Calculated properties

## Li₂IrAu (#44)
r²SCAN results
volume: 14 Å³ per atom

## LiSnF3 (R3m)
r²SCAN results
volume: 13 Å³ per atom

## BaAuSF (#67)
r2SCAN+rVV10 results
change of the mean refractive index with pressure: 18.64 10⁻³ per GPa
largest stress-optic coefficient: 60.21 per TPa
largest acousto-optic figure of merit for longitudinal sound: 153.73 10⁻¹⁵ s³/kg
largest Brillouin figure n⁷p²/ρv: 1559 10⁻⁹ m² s/kg

## Cs₄PtH₄ (#139)
r2SCAN+rVV10 results
calculated least direct gap: 1.74 eV

## Cs₂TeO₃ (#150)
r2SCAN, of the electrons alone results
birefringence: 0.037
refractive index: 1.697

## TiNbC (R3m)
r2SCAN, from the optical spectrum results
plasma energy of the free electrons: 4.43 eV

## La₄InAl₃ (#38), wavelength: 633, thickness: 10
r²SCAN results
least plasma energy over polarisations: 1.99 eV
reflectance at 633 nm: 60 %
plasmonic quality −ε1/ε2 at 633 nm: 0.14
lightness L*: 82
redness a*: 0.00
yellowness b*: 0.00

## K₂S₃ (#36)
HSE06 results
calculated band gap: 2.4 eV

## Tl₂In₂SeS₃ (#164)
r2SCAN+rVV10 results
net moment: 0.0 μB per atom

## LiAsTe₂ (#9)
G0W0 with spin-orbit coupling results
calculated band gap: 0.6 eV

## cinnabar HgTe
r2SCAN+D4 results
net moment: 0.0 μB per atom

## Ca₄IrN₃ (#11)
r2SCAN+rVV10 results
spin polarisation of the current, negative for the minority spin: 0.0 %
root-mean-square Fermi velocity: 9.17 10⁵ m/s
lowest plasma frequency of any direction: 0.07 eV
resistivity times mean free path: 37.3 10⁻¹⁶ Ω m²
resistivity times mean free path, along the best axis: 12.5 10⁻¹⁶ Ω m²
highest plasma frequency: 6.01 eV